Simulation summary

BEEF-vdW gives Pt4PdCo7 (P-1) a magnetic moment per atom of 1.18 μ_B/atom.
DD-RSH-CAM predicts that SrBi2HfO6 (R3) has a theoretical smallest valence-to-conduction band gap at the same k-point of 5.003 eV and a median energy of optical excitations of 8.406 eV.
r2SCAN meta-GGA predicts that LaBiO3 (C2/m) has a volume per atom of 18.2 Å3/atom.
B3LYP gives scheelite LuVO4 a theoretical band gap Eg of 4.39 eV. Measurements on LuVO4 (I41/amd) find a band gap of 3.8 eV (single crystal).
r2SCAN meta-GGA gives ZrCo5NiGe6 (Cmm2) (-1% biaxial strain in the (010) plane) a magnetic moment per atom of 0.06 μ_B/atom.
GW (G₀W₀@PBEsol) predicts that octahydridosilsesquioxane (Si2O3H2) (R-3) has a theoretical smallest valence-to-conduction band gap at the same k-point of 9.185 eV and a median energy of optical excitations of 14.75 eV.
HSE06 hybrid DFT predicts that Al4CO4 (Cmc21) (+1% uniaxial deformation along [100], cell otherwise fixed) has a strong optical absorption onset E_onset at 10 μm⁻¹ of 6.220 eV, a 589 nm reflectivity of 7.270 %, an index of refraction n for 589 nm light of 1.738, an Im(ñ) at 589 nm of 0.000, an index of refraction n for 193 nm light of 2.116 and an Im(ñ) at 193 nm of 0.171. In the lab, unstrained Al4CO4 (orthorhombic) shows a refractive index of 1.985 (at 589 nm, least principal value).
r2SCAN+D3(BJ) predicts that La2OS2 (P4/nmm) has a theoretical band gap Eg of 0.33 eV.